Crystal & Symmetry & Method & Result \\
\hline
Ag7In & Fmmm & r2SCAN & density of states within about 0.2 eV of the Fermi level 0.274 states/eV per atom; shear modulus (Hill average) 26.37 GPa; Young's modulus (Hill average) 72.66 GPa; Poisson's ratio (Hill average) 0.378; longitudinal speed of sound in a polycrystal 3.635 km/s; transverse speed of sound in a polycrystal 1.612 km/s \\
C$_{2}$In$_{2}$NbZr$_{3}$ & P3m1, trigonal & HSE06 & volume 17 Å³ per atom \\
Al$_{2}$Cd$_{5}$ & C2/c, monoclinic & PBEsol & volume 20 Å³ per atom \\
AlGaO$_{7}$Zn$_{4}$ & P6$_{3}$/mmc, hexagonal & PBEsol & bulk modulus 169 GPa \\